{"formula": "Al₃Ba₂Cu₆Eu", "sg": "C2/m", "xc": "DFT-PBEsol", "remark": "doubtful", "N(E) within ~0.4 eV of E_F [states/eV per atom]": 1.026}
{"formula": "Fe₉O₁₀", "sg": "P-1", "case": "neutral Fe self-interstitial, 38-atom cell, Fe-rich", "xc": "DFT-PBEsol", "remark": "not the ground state", "ΔE_f [eV]": 1.1}